Simulation summary

PBE gives In2GeSiO7 (Cm, monoclinic) (+1.2% isotropic strain within the (010) plane) a volume per atom of 13.1 Å³ per atom.
RPBE gives Sn2ZnO3 (Cmm2) (remark: doubtful: it relaxed to a cell whose proportions differ from the given one's by over 8%) a volume per atom of 22.3 Å³ per atom.
LDA gives BePbSeS (Pmm2) a volume per atom of 23.2 Å³ per atom.
PBE gives FeLi3 (Pm-3m) a volume per atom of 15.3 Å³ per atom.